First-principles data

With r2SCAN+rVV10, we obtain for α-quartz SiO$_{2}$ (0001) carrying 9.7 F/nm² and an adsorbed HF coverage of 5.6 per nm² (1.44 nm² supercell) (remark: a rebuilt layer, which a real surface needn't reach) a mean net Bader charge before modification, lifted surface O atoms bonded to 2 added H atoms of -1.68 e and a ⟨q$_{Bader}$⟩ after modification, lifted surface O bonded to 2 added H of -1.21 e. Calculations on F on O's site in amorphous In-Ga-Zn oxide (In:Ga:Zn = 2:2:1) (mean over sites) with DFT-HSE06 (remark: a learned potential made the glass; not checked against measurements; a lower hop is often missed; one hop doesn't show how mobile it is) yield a lowest barrier to a single site-to-site hop of F, q = +1 of 1.66 eV.